compound  space group  method  formation energy [eV/atom]  experiment
AgGaSnO4  I-4  rVV10  -1.31  -
ordered Sn0.5Ge0.25Si0.25  P-6m2, #187  r2SCAN+SOC  0.09  -
Ti3Ir2NiZnAl2  Amm2, #38  vdW-DF-cx  -0.74  -
Rb2KIrCl6  I4/m, #87  HSE06  -1.55  -
LaYAuZn  P4mm, #99  MACE-MPA-0 (machine-learned potential)  -0.59  -
NaSr2SbO  P4/mmm, #123  vdW-DF-C09  -1.84  -
SrSn2  I41/amd, #141  PBEsol  -0.49  -
RhCuAg3  Cm, #8  PBEsol  0.18  -
hexagonal Na3P  -  SCAN  -0.47  formation enthalpy = -32 kcal/mol, or -0.347 eV/atom (Na3As type)
Co2Si2Ge  P-3m1, #164  SevenNet-0 (machine-learned potential)  -0.34  -
RbSeO4  P-1, #2  MACE-MPA-0 (machine-learned potential)  -1.12  -
Ba2TiTaO6  P4/mmm, #123  PBEsol  -3.15  -
Y2Rh3Cu  R-3m, #166  LDA  -0.65  -
ordered Sn2.5Si0.5C  R3m, #160  r²SCAN  0.62  -
TaNbSiC3  P3m1  HSE06  0.03  -
V3CuAg  Cmcm, #63  PBEsol  0.12  -